Simulation summary

DFT-PBEsol gives the polar Pca2₁ phase of Hf0.5Zr0.5O2 with 6.25 cat.% Ba and compensating vacancies on 3.12% of O sites ((001) film at -2% biaxial strain, one quasi-random Hf15Zr15Ba2O62 cell, single domain, axis 1 the long one and 3 along the polarization as counted from fluorite) (remark: not checked against measurements) a stiffness matrix element C11 of 391 GPa, a stiffness matrix element C22 of 316 GPa, a stiffness matrix element C33 of 347 GPa, a stiffness matrix element C23 of 121 GPa, a stiffness matrix element C13 of 126 GPa and a stiffness matrix element C12 of 166 GPa.

r²SCAN ΔSCF on r²SCAN+rVV10 geometries predicts that an F atom (in C2HF3O2; bonded to C; one of 3 alike) of reacted CF3COOH (inserted into a surface Si-Si bond) on Si(100)-(2×1), with one Cl on each dimer atom (coverage 0.85 per nm²) (remark: not checked against measurements; other products may be lower) has a F 1s CLS vs. C-bonded F in gas-phase CF3COOH of -1.44 eV, a F 1s CLS in the initial-state approximation, relative to F bonded to C in isolated CF3COOH molecules of 0.28 eV and a core-hole screening part of the F 1s CLS relative to F bonded to C in an isolated CF3COOH molecule of -1.72 eV.

rev-vdW-DF2//r²SCAN+rVV10 predicts that the reaction Hf(NMe2)4 → HfC8H24N4(H)* (in which the surface's O-H bond parts, with what it took from the surface in brackets; Hf(NMe2)4 = tetrakis(dimethylamido)hafnium) at a full inhibitor layer of aniline (bound by aniline + OH* → C6H6N* + H2O; 4.2 per nm²) on OH-terminated amorphous HfO2 (6.7 OH nm⁻²) (1.19 nm² cell) (remark: not checked against measurements; a product has no bond to the surface, and might desorb; one patch of a glass that a learned potential made) has a ΔE_rxn (separated reactants → adsorbed products) of -0.40 eV.

DFT-HSE06 gives MgAg2Cd (space group Fm-3m) (r2SCAN structure) a ρ₀λ product (constant mean free path approximation) of 9.33 ×10⁻¹⁶ Ω m².

r²SCAN+rVV10 gives HfO2 in the monoclinic P21/c phase with Zr on 50% of cation sites, the dopants occupying adjacent cation planes in turn, planes perpendicular to the polar-phase b axis (stress-free, Hf16Zr16O64 cell) a monoclinic β angle of 99.2 degrees and a cell volume per cation of 34.64 Å3.

HSE06-D3(BJ)//r²SCAN+rVV10 predicts that the reaction O-H* + HfI4 → O-HfI3* + HI (first ligand exchange) on hydroxyl-covered α-Al2O3(0001) surface bearing 15.3 bridging OH groups nm⁻² (1.37 nm² cell) (remark: not checked against measurements; a more strongly bound state lies off this path) has an E_ads before reaction (negative = bound) of -2.89 eV.

HSE06 + transition-state theory with r²SCAN prefactors gives V_O in a-In-Ga-O (In:Ga = 1:5) (180-atom sample no. 8) (remark: a learned potential made the glass; not checked against measurements) an E_a from an Arrhenius fit of the defect diffusivity over 100–400 °C, charge state +2 of 1.49 eV and a log10 of the pre-exponential factor of the diffusion coefficient in cm²/s, q = +2, from 100 to 400 °C of -1.4.

HSE06-D3(BJ)//r²SCAN+rVV10 predicts that the reaction SiHCl3(g) → SiCl3* + H* (dissociative adsorption; SiCl3 goes to the Si atom and H to the C atom) at two bonded surface atoms (bare Si and bare C) on otherwise H-covered 4H-SiC(11-20) (1.07 nm² cell) (remark: not checked against measurements) has an E_ads before reaction (negative = bound) of -0.70 eV and an energy change on going from the separated reactants to the product of -3.27 eV.

r²SCAN+rVV10 predicts that the etch step (*O)2SiF2 + HCl(g) → (*O)SiClF2 + *OH (HCl breaking the Si-O back bond; once the site has reacted with 1 HF) on α-cristobalite SiO2(101) with 4.9 ≡Si-OH per nm² (one OH per surface Si bearing it) (1.63 nm² cell) (remark: this method missed its lab check on barriers) has an E_a from the adsorbed state of 1.61 eV, a transition state energy with respect to the separated reactants of 1.11 eV and a backward reaction barrier of 0.94 eV.

transition-state theory on r²SCAN+rVV10 predicts that the reaction SiH2Cl2(g) → SiH2Cl* + Cl* (dissociative adsorption; SiH2Cl goes to the Sn atom and Cl to the Si atom) at the two atoms of one dimer (bare Si and bare Sn) on otherwise H-covered Si(001)-2×1 (2.36 nm² cell) (remark: this method missed its lab check on barriers; a barrierless path may exist) has a log rate (base 10, s⁻¹ per free site) with the gas at 1 Torr as the initial state, at 400 °C of 1.2, a log rate (base 10, s⁻¹ per free site) with the gas at 1 Torr as the initial state, at 600 °C of 1.3, a log rate (base 10, s⁻¹ per free site) with the gas at 1 Torr as the initial state, at 800 °C of 1.4, a log rate (base 10, s⁻¹ per free site) with the gas at 1 Torr as the initial state, at 1000 °C of 1.5, a log10 k_ads→TS (k in s⁻¹) at 400 °C of 9.3 and a log10 k_ads→TS (k in s⁻¹) at 600 °C of 9.9.

r²SCAN+rVV10 predicts that the band of the symmetric C-H stretch of CH3 bonded to Si (2 modes per cell) at the reacting site after the step N-H* + SiMe3Cl → N-SiMe2Cl* + CH4 on β-Si3N4(0001) covered with NH2 (6.0 nm⁻²) and NH (6.0 nm⁻²) (1.5 nm² cell) (remark: such values missed their lab check in r2SCAN+rVV10; the product may have lower forms) has an intensity-weighted band center in the harmonic approximation of 3015 cm⁻¹, an anharmonicity-corrected wavenumber (Morse model) of 2888 cm⁻¹ and a harmonic wavenumber with deuterium substituted for hydrogen of 2166 cm⁻¹.

r²SCAN ΔSCF on r²SCAN+rVV10 geometries gives a surface Ti atom (bonded to 8 Si, and to F of the adsorbate; 0.2 Å above the adsorbate-free surface's top heavy atom) beside reacted octafluorocyclobutane (split into F (on Ti), C4F5 (on Ti) and 2 × F (on Si and Ti)) on pristine C54 TiSi2(001) (coverage 0.64 per nm²) (remark: its lab check passed, but had no case like this; the thin slab distorts; the surface is metastable, as it has a lower form; its calibration, in a metal, may not carry over; other products may be lower) a binding energy of the Ti 2p3/2 photoemission line (zero at the Fermi level, calibrated using one measured line) of 454.44 eV.

rev-vdW-DF2 gives adsorbed Al(N(CH3)2)F on RhAl(110) with mixed Al/Rh termination (remark: this method missed its lab check) a formation energy (reference states: Al(s), CH4(g), NH3(g), HF(g), H2(g)) of -1.92 eV.

r²SCAN+rVV10 gives an inhibitor layer of N,N-dimethylaniline (bound by PhNMe2 → C8H10N* + ½ H2) on bare Cu(111) surface (1.48 nm² cell) (remark: this method missed its lab check on layers' densities and losses; this layer may not form) a ΔE_rxn per added molecule, 0 → 0.7 nm⁻² of -0.45 eV and a ΔE_rxn per added molecule, 0.7 → 1.3 nm⁻² of -0.31 eV.

RPBE//rev-vdW-DF2 predicts that the reaction Ir(CH3C(O)CC(CH3)O)(acac)* → Ir(acac)* + CH3C(O)CC(CH3)O* on Ir(111) (acac: acetylacetonate) has a forward activation barrier from the adsorbed reactant of 0.70 eV.

ωB97X-D3(BJ) predicts that gaseous MgMe2⁺ (doublet, cation of: dimethylmagnesium) has a zero point energy (ZPE) of 1.825 eV.

vdW-DF2 predicts that adsorbed SiI4 on clean RuAl(110) (coverage 1.00 per nm², reacted: split into SiI (on Ru) and 3 × I (on Ru), 3 I-Si bonds opened) (remark: the same calculation in r2SCAN+rVV10 missed its lab check; other products may be lower) has a reactive adsorption energy from the gas (negative if exothermic) of -4.60 eV.

ωB97M-V//ωB97X-D3(BJ) gives the gas-phase dissociation Ru(cod)(CO)⁻ → Ru(cod)⁻ + CO (cod: 1,5-cyclooctadiene) (remark: not checked against measurements) an energy of dissociation at 0 K of 2.29 eV.

scalar-relativistic ωB97M-V gives a pair of neutral He and Ag atoms in vacuum (lowest electronic state found, relative to the separate atoms) (remark: not checked against measurements) an interaction energy ΔE_int at 0.3 Å of 829.4 eV, an interaction energy ΔE_int at 0.35 Å of 573.1 eV, an interaction energy ΔE_int at 0.4 Å of 402.7 eV, an interaction energy ΔE_int at 0.45 Å of 288.2 eV, an interaction energy ΔE_int at 0.5 Å of 210.4 eV and an interaction energy ΔE_int at 0.6 Å of 118.6 eV.

PBE0-D3(BJ) predicts that the gas-phase reaction Zr(NMe2)3(OEt) → ZrH(NMe2)3 + MeCHO (remark: not checked against measurements; the saddle lies below the separated products) has an enthalpy of activation, ΔH‡, at T = 298 K for one step of 212.3 kJ mol⁻¹ and an entropy of activation at 298 K and 1 bar (one step) of -15 J/(mol K).

HSE06 (relaxed in HSE06) gives the F-for-O substitution in amorphous In-Zn oxide with 2 In to every 1 Zn (at an O site originally bonded to Zn at 2.07 Å, Zn at 2.10 Å, In at 2.17 Å, In at 2.32 Å) (remark: a learned potential made the glass; not checked against measurements; one site in one model; includes a lasting rearrangement of the glass) a (1+/1-) defect level below the bottom of the conduction band of -1.49 eV.

DFT-r2SCAN gives a nearest-neighbor W_In–V_Zn pair in InGaZnO4 (space group P2/m) (with its cations ordered, in its lowest form at each charge) (remark: the supercell may bias an open shell's anisotropy; not checked against measurements) a strain derivative of the formation energy in charge state 0 under tensile biaxial strain in the (001) plane of -1 meV/% and a formation energy change per unit tensile strain under [100] uniaxial stress, defect charge 0 of -37 meV/%.

r²SCAN+rVV10 with HSE06 band edges gives W_Cd in hexagonal CdS (remark: spin-orbit coupling matters here, and is left out; less sure for a partly filled d or f shell) a (2+/1+) defect level above the top of the valence band of 1.79 eV and a (2+/1+) defect level below the bottom of the conduction band of 0.44 eV.

r²SCAN ΔSCF predicts that O_C in diamond (C) (charge +2, atom: O with 4 C at 1.67 Å, part of the defect) (remark: such values missed their lab check) has an initial-state component of the O 1s XPS chemical shift, referenced to the oxygen interstitial in the 0 charge state of 6.72 eV.

LAK on r²SCAN geometries predicts that an O atom (bonded to 3 Ga and 1 Zn; to 2 Ga and 1 Zn without the defect; 3.27 Å from the defect) at an O vacancy holding one H (charge -1; as H on metal; the missing O was bonded to 3 Ga; nearest metals In at 1.6 Å, Zn at 1.7 Å, In at 2.6 Å, Ga at 2.7 Å and Zn at 3.9 Å) in a-InGaZnO (In:Ga:Zn = 1:2:1) (remark: such values missed their lab check; a learned potential made the glass; metals trap two of the electrons, and in HSE06 such forms are almost never as stable as charge +1) has an electric quadrupole coupling constant C_Q of the O-17 nucleus of 2.53 MHz.

optB88-vdW on rev-vdW-DF2 geometries predicts that an ordered monolayer of the alkyne C6H10 (R-C≡CH → RCC* + ½ H2, R = butyl) on bare Co(0001) (remark: not checked against measurements; a small difference, which magnifies errors) has a reaction energy ΔE_r per molecule inserted into the monolayer (from 3.81 to 4.76 molecules/nm², negative if downhill) of -2.4 eV and a reaction energy ΔE_r per molecule inserted into the monolayer (from 4.76 to 5.44 molecules/nm², negative if downhill) of -1.2 eV.

PBE0-D3(BJ)//ωB97X-D3(BJ) gives the reaction NiHI(g) → NiI(g) + H(g) (remark: not checked against measurements) a bond dissociation energy (BDE) at 0 K of 2.17 eV.

PBE0-D3(BJ)//ωB97X-D3(BJ) gives the gas-phase ion-pair formation e⁻ + SiF2(NEtMe) → SiF2⁻ + NEtMe⁺ (rearranged) + e⁻ (remark: not checked against measurements) an E_th (thermochemical, 0 K) of 6.91 eV.

PBE0-D3(BJ)//ωB97X-D3(BJ) predicts that gaseous TaMeCl⁻ (triplet, anion of: chloro(methyl)tantalum) (remark: the singlet is spin-contaminated, so the true gap is probably about twice this; a ground state's spin is unsure) has a singlet–triplet electronic energy gap (E_S − E_T) of 0.22 eV.

r²SCAN-D4//ωB97X-D3(BJ) predicts that the gas-phase dissociative ionization e⁻ + C2F5CH2OH → CF3CFCH2OH + F⁺ + 2 e⁻ (parent molecule: 2,2,3,3,3-pentafluoro-1-propanol) has an E_th (thermochemical, 0 K) of 22.40 eV.

HSE06-D3//r²SCAN+rVV10 predicts that acetic acid adsorbed on hydroxylated monoclinic ZrO2(-111), with 4.5 bridging OH per nm² (coverage 0.75 per nm², reacted: split into C2H3O2 (on Zr) and H (on O), 1 O-H bond opened) (remark: not checked against measurements; other products may be lower) has a reactive adsorption energy from the gas (negative if exothermic) of -1.82 eV.

PBE0-D3(BJ)//ωB97X-D3(BJ) gives the gas-phase dissociative ionization e⁻ + MoOBr3 → MoOBr2⁺ + Br + 2 e⁻ (remark: not checked against measurements) an E_th (thermochemical, 0 K) of 11.74 eV.